First-principles data

mBEEF predicts that LaPt3Sb in I4mm (remark: doubtful: it includes the strain energy of another functional's geometry) has a formation enthalpy of -0.9 eV atom⁻¹.